First-principles data

1. In5NAs4 (space group Imm2): PET-OMat-S (machine-learned potential) (remark: without LO-TO splitting) top zone-centre optical mode 457 cm^-1